Calculated properties

With r2SCAN, we obtain for Y6As3P2Te (C2/m) a real relative permittivity (n² − k²) at 633 nm of 11 and an ε2 at 633 nm of 7.4.

Calculations on the potassium thallium mercury bromide K3Tl3HgBr8 (R-3m) with r2SCAN+rVV10 yield a calculated direct gap Eg^dir of 2.61 eV and a calculated Eg^SOC of 2.33 eV.

Calculations on cubic perovskite CsHgF3 (Pm-3m) with HSE06 yield a calculated direct gap Eg^dir of 4.85 eV, a calculated Eg^SOC of 2.32 eV and a calculated minimum direct band gap with spin-orbit coupling of 4.77 eV.

With r2SCAN, we obtain for the Zr-Ag compound Zr2Ag (C2/m) a per-atom electron population of the occupied Zr(4d) states of 3.1, a normalized first moment of the occupied Zr 4d projected density of states about EF of -1.38 eV, a per-atom electron population of the occupied Ag(4d) states of 9.7 and a normalized first moment of the occupied Ag 4d projected density of states about EF of -5.34 eV.

With r2SCAN+rVV10, we obtain for LiIn(IO3)4 (P-1) an elastic tensor component C44 of 20.1 GPa, an elastic tensor component C55 of 29.1 GPa, an elastic tensor component C66 of 32.1 GPa, an elastic tensor component C14 of 6.9 GPa, an elastic tensor component C15 of -0.1 GPa and an elastic tensor component C16 of -2.1 GPa.

Calculations on the 119Sn Mössbauer spectrum of Ir-Sn-Bi compound Ir4SnBi12 (Im-3) with r2SCAN+rVV10 yield a chemical isomer shift of tin relative to SnO2 or CaSnO3 of 3.19 mm/s and a QS(Sn) of 0.00 mm/s.

Calculations on C18H12F4I2N2 (P-1) with r2SCAN+rVV10 yield an electron DOS effective mass of 2.3 mₑ, an effective conduction band density of states (300 K) of 8.8e+19 cm^-3, an energy distance from the lowest conduction band to the next of 0.32 eV, a hole effective mass of 3.8 mₑ, a mh* (DOS) of 5.4 mₑ and an effective density of states for holes at T = 300 K of 3.2e+20 cm^-3.

With r2SCAN, we obtain for the tantalum molybdenum silicide Ta2MoSi6 (C222) a lightness in the CIE L*a*b* color space of 77, a redness (a*) of 1, a b* coordinate in CIELAB colour space of -2 and a CIELAB chroma C* of 2.